Calculated properties

bare Mo(110), surface Mo atom (bonded to H and 10 Mo; level with the adsorbate-free surface's top heavy atom; one of 6 alike) beside reacted PH3 (split into P (on Mo) and 3 × H (on Mo)), coverage 0.89 per nm²
functional: r²SCAN+rVV10
remark: other products may be lower
bond length Mo-H: 2.02 Å
shortest bond length Mo-Mo: 2.66 Å
longest bond length Mo-Mo: 3.15 Å

breaking of the Ge-O bond in a cluster model of SiGe oxide, Ge(OH)₃-OSiH₃, on reaction with NH₃ in the aqueous phase, extra explicit waters: 3, etchant: 1 M, mechanism: associative
functional: LC-ωPBE-D3(BJ)/SMD//B3LYP-D4
remark: this method missed its lab check
Gibbs energy barrier at 25 °C (largest rise from the reactants or any minimum reached first): 69.8 kJ/mol
log10 of the Eyring rate per bond in s⁻¹ (25 °C, 1 mol/L of etchant): 0.6

a-InGaZnO₄ (cooling rate 270 K/ps), O atom (bonded to 3 In and 1 Zn; 2.61 Å from the defect) at an O vacancy (charge 0; the missing O was bonded to 1 In and 2 Ga; nearest metals Ga at 1.4 Å, Ga at 1.5 Å, In at 2.3 Å, In at 3.3 Å and In at 3.7 Å)
functional: r2SCAN
remark: such values missed their lab check; a learned potential made the glass; includes a lasting rearrangement of the glass
quadrupole coupling C_Q of ¹⁷O: -2.60 MHz
field-gradient asymmetry η: 0.40

gaseous VMe, name: methylvanadium
functional: ωB97M-V//ωB97X-D3(BJ)
change in the anion's energy on relaxing from the neutral's geometry: -0.01 eV

the reaction C2H2* → 2 CH* on Si-terminated NbSi2(10-12)
functional: rev-vdW-DF2
remark: not checked against measurements
reaction energy (each species adsorbed separately): -0.37 eV

O_i in a-In-Ga-O (In:Ga = 3:1), at a site where it rests at charge 0 as a peroxide ion, with O bonded to In at 2.12 Å, In at 2.13 Å, In at 2.63 Å, and O bonded to In at 2.16 Å, In at 2.41 Å, In at 2.54 Å
functional: HSE06 (relaxed in HSE06)
remark: a learned potential made the glass; not checked against measurements, and a related check on crystals missed; one site in one model
transition level below conduction band (0/-1): 0.06 eV
transition level below conduction band (-1/-2): 1.03 eV
transition level above valence band (0/-2): 1.70 eV
transition level above valence band (0/-1): 2.18 eV
transition level above valence band (-1/-2): 1.21 eV

heavily doped InAs (F-43m) with 3.12% substitution of In by Be ([Be] = 5.6×10²⁰ cm⁻³), without spin-orbit coupling, r2SCAN+rVV10 cell size and shape kept as before doping, periodically spaced neutral dopants
functional: r2SCAN
remark: not checked against measurements
Fermi level below the valence band edge (undoped host with as many holes in rigid bands): 0.182 eV
density of states at the Fermi level (undoped host with as many holes in rigid bands): 4.7e+21 per eV per cm³

vacancy-compensated Gd-doped ZrO₂ in the antipolar Pbca structure, 6.25% Gd on cation sites, 1.56% V_O on O sites, film constrained in plane to the (111) net of the polar phase, biaxially strained by -2%, own lowest-energy orientation, alloy modeled by one Zr₃₀Gd₂O₆₃ SQS
functional: r²SCAN+rVV10
mean Bader charge of Gd: 2.18 e
mean Bader charge of Zr: 2.68 e
mean Bader charge of O: -1.35 e

m-hafnium dioxide, Ta at the Hf position, charge -1, spin 1, about C1 symmetry, nucleus: Hf with 7 O at 2.06 to 2.24 Å, 4.04 Å from the atom with the most spin
functional: r²SCAN on HSE06 geometries
remark: hardly checked against measurements for such a metal; the isotropic part lacks core polarization
isotropic ¹⁷⁷Hf hyperfine coupling a: 3.56 MHz
axial ¹⁷⁷Hf hyperfine coupling b (A∥ = a + 2b): 0.32 MHz

Ru(CH₂CHCHCH₂)(CO)* → Ru(CO)* + CH₂CHCHCH₂* on Ru(0001)
functional: rev-vdW-DF2
remark: this method missed its lab check
activation barrier from the adsorbed reactant: 0.59 eV

CaPd2Ge2 (space group I4/mmm), r2SCAN structure
functional: HSE06
ballistic conductance per area (across the (001) plane): 0.649 ×10¹⁵ S/m²
ballistic conductance per area (across the (100) plane): 0.669 ×10¹⁵ S/m²
ballistic conductance per area (across the (110) plane): 0.652 ×10¹⁵ S/m²
ballistic conductance per area (across the (101) plane): 0.677 ×10¹⁵ S/m²
ballistic conductance per area (across the (111) plane): 0.667 ×10¹⁵ S/m²

gas-phase dissociative ionization e⁻ + GaCl(NMe3) → GaCl + NMe3⁺ + 2 e⁻
functional: CCSD(T)//ωB97X-D3(BJ)
remark: not checked against measurements
thermochemical threshold energy at 0 K: 8.42 eV